First-principles data

Compound  Space group  System  Method  Result
Nd$_{2}$RhAg  P2$_{1}$/m  wavelength: 300, thickness: 10  r2SCAN meta-GGA  CIE b* 2; chroma 2; fraction of incident solar radiation absorbed by a flat surface 43 %; T$_{vis}$ (daylight, 10 nm thick film) 24 %; spectral width of the hyperbolic region 0.00 eV; polarised reflectance contrast ΔR at 300 nm 5 points
GaNb$_{3}$N$_{4}$  Pm$\bar{3}$m  wavelength: 800, thickness: 10  DFT (PBEsol)  CIE b* 18; chroma 19; fraction of incident solar radiation absorbed by a flat surface 17 %; T$_{vis}$ (daylight, 10 nm thick film) 46 %; spectral width of the hyperbolic region 0.00 eV; polarised reflectance contrast ΔR at 800 nm 0 points